Simulation summary

When vacancy-assisted La migration in NV (space group P-6m2) (on V's site, paired with a vacancy of V) is calculated with PBEsol on r2SCAN geometries (remark: not checked against measurements; a structure wasn't relaxed in its final electronic state; activation energies built on it missed their lab check), the E_m in the (001) plane is 3.76 eV, the E_m (3D), upper bound is 4.02 eV and the energy of the highest solute–vacancy exchange transition state above the lowest-energy solute–vacancy pair is 1.10 eV.

When interstitial vanadium diffusion in NZr (space group Fm-3m) is calculated with optB86b-vdW on r2SCAN geometries (remark: not checked against measurements), the activation energy for migration in three dimensions is 0.71 eV and the transition-state solution energy of V, highest saddle, vs. elemental bulk V is 8.32 eV.